Simulation summary

formula; symmetry; case; theory; remark; result
metavariscite AlPO4·2H2O; -; (001)-oriented surface, terminated by a half layer of H over O, H, O, O, PH, AlO, O, H, O and OH, from the bulk band edges; HSE06; -; ionization energy 9.05 eV
orthorhombic diruthenium trisilicide; -; nitrogen replacing silicon, 8d site (0.13, 0.4, 0.4), growth conditions most favorable to the defect; r²SCAN with HSE06 band edges; further charges may be stable; "formation energy with Fermi level at valence band top (charge +1) 4.53 eV; formation energy with Fermi level at valence band top (charge -1) 5.54 eV; formation energy with Fermi level at valence band top (charge -3) 6.86 eV"
SrSe2F10; C2/c; (111)-oriented surface, terminated by F over a half layer of F, F (out of SeF2), a half layer of F, a half layer of F, SeF (out of SeF2), a half layer of F, Se and Sr, from the bulk band edges; HSE06; -; electron affinity 3.74 eV
scheelite-type yttrium vanadate; I4_1/a; magnesium replacing yttrium, in the growth regime where the defect forms most readily; r²SCAN with HSE06 band edges; further charges may be stable; "formation energy with Fermi level at valence band top (charge +1) 2.99 eV; formation energy with Fermi level at valence band top (charge 0) 2.69 eV; formation energy with Fermi level at valence band top (charge -1) 3.44 eV"
monoclinic ZrO2; P21/c; Nb on Zr's site next to interstitial H; r2SCAN; -; "binding energy (positive if they attract) (Nb_Zr(+1) + H_i(+1) → Nb_Zr–H_i(+2)) -0.11 eV; binding energy (positive if they attract) (Nb_Zr(0) + H_i(+1) → Nb_Zr–H_i(+1)) 0.09 eV; binding energy (positive if they attract) (Nb_Zr(+1) + H_i(-1) → Nb_Zr–H_i(0)) 0.63 eV; binding energy (positive if they attract) (Nb_Zr(0) + H_i(-1) → Nb_Zr–H_i(-1)) 0.28 eV; binding energy (positive if they attract) (Nb_Zr(-1) + H_i(-1) → Nb_Zr–H_i(-2)) -0.07 eV"
La-Ni-Zn compound La3Ni3Zn; Cmcm; (001)-oriented surface, terminated by a half layer of LaNi over La; r2SCAN; -; "outer atoms move out from slab middle (La) -0.20 Å; outer atoms move out from slab middle (Ni) -0.90 Å"
cadmium zinc telluride (Cd3ZnTe4); P-43m; neodymium replacing cadmium; HSE06; 4f levels left out; "transition level above valence band (+1/0) 1.70 eV; transition level below conduction band (+1/0) 0.01 eV"
Na2Se3 (disodium triselenide); Pnma; phosphorus replacing selenium, 4c site (0.38, 0.25, 0.2); r²SCAN with HSE06 band edges; -; "unpaired electrons (charge +1) 0.00; unpaired electrons (charge 0) 1; unpaired electrons (charge -1) 0.00"